Computed values

La3Ru2Zn9 (C2/m, #12) by PBEsol+DMFT => largest lasting moment of a d shell in the paramagnet 0.121 μB, largest instantaneous moment of a d shell 1.404 μB